crystal & symmetry & theory & linear birefringence & optical index n \\
\hline
VGaO₄ & #12 & r²SCAN+U, of the electrons alone, at long wavelengths & 0.347 & 2.254 \\
NbZrAcO₆ & #149 & PBE0, of the electrons alone, at long wavelengths & 0.160 & 1.975 \\